## Na4BeAlSi4O12Cl in I-4, electrons
r2SCAN with spin–orbit coupling results
highest power factor over relaxation time (300 K): 3.0 ×10¹⁰ W/(m K² s)
highest power factor over relaxation time (600 K): 8.3 ×10¹⁰ W/(m K² s)
highest power factor over relaxation time (900 K): 15 ×10¹⁰ W/(m K² s)